Within r2SCAN+U, AlWO4 in P21/c, no. 14 is found to have an electron effective mass along [001] of 0.42 m0 and an electron mass parallel to the b-axis of 1.2 m0.
Within r2SCAN+U, BaFeOsO6 in P312 is found to have an effective mass of conduction electrons within the a–b plane of 1.4 m0.
Within r2SCAN, ZrO2 in C2/m, no. 12 is found to have an electron mass parallel to the b-axis of 1.4 m0, an electron effective mass m* along a direction tilted 3° from the reciprocal axis a* of 3.1 m0 and an electron effective mass me* at 3° from c of 7.7 m0.
Within r2SCAN, CaLa2HfO6 in R3, no. 146 is found to have an effective mass of conduction electrons within the a–b plane of 7.8 m0 and an electron effective mass along [001] of 4.9 m0.
Within r2SCAN+U, Na3UCl7 in P1, no. 1 is found to have an electron effective mass along a direction 11° from [011] of 24 m0 and an electron effective mass m* along a direction tilted 17° from the reciprocal axis a* of 39 m0.
Within r2SCAN, NaAgAs2O6 in C2/c, no. 15 is found to have an out-of-plane (⊥ ab) electron effective mass m* of 0.36 m0, an electron effective mass along the a axis of 0.52 m0 and an electron mass parallel to the b-axis of 0.52 m0.
Mg2ZnF6 in Pnnm was studied in r2SCAN, where its electron mass parallel to the b-axis equals 0.54 m0, its electron effective mass along [001] equals 0.55 m0 and its electron effective mass along the a axis equals 0.60 m0.
Within r2SCAN+U, Eu2MnSi2O7 in P-421m, no. 113 is found to have an effective mass of conduction electrons within the a–b plane of 0.52 m0 and an electron effective mass along [001] of 0.59 m0.